First-principles data

crystal; case; functional; remark; initial-state Zn 1s binding-energy shift (relative to its element's mean in the defect-free film) [eV]; initial-state Zn 1s binding-energy shift (relative to the same atom without the defect) [eV]
a-In-Zn-O (cation ratio In:Zn = 1:3); "Zn atom (bonded to 4 O and 1 H; to 4 O without the defect; 1.83 Å from the defect) at interstitial H (charge -1; as H on metal; nearest metals Zn at 1.5 Å, Zn at 1.8 Å, Zn at 2.1 Å, Zn at 2.7 Å and Zn at 3.1 Å)"; r2SCAN; "not checked against measurements; a learned potential made the glass; usually not the lowest form at this charge; without the cell's charged background, about 0.2 eV higher per unit of positive charge; with the core hole its sign may differ"; 0.15; -0.06